Computed values

With DFT-PBEsol, we obtain for Ba1 Ca2 O1 P2 Sr1 (I4mm) a hole effective mass mh* harmonically averaged over directions of 0.279 mₑ, a modulus of rigidity (Hill average) of 38.10 GPa, an E_VRH of 93.43 GPa, a C11 of 123.4 GPa and a C12 of 31.22 GPa.

Calculations on As2 Br3 Fe2 N3 (P1) with rVV10 (remark: doubtful) yield a hole effective mass mh* harmonically averaged over directions of 1.017 mₑ.

With WC, we obtain for Cd1 Mg2 Se2 Te1 (Cmc2₁) a hole effective mass mh* harmonically averaged over directions of 0.428 mₑ.

With DFT-r2SCAN, we obtain for Ag1 Cu3 Nb4 O12 (P1) (at p = 7.5 GPa) a hole effective mass mh* harmonically averaged over directions of 2.465 mₑ.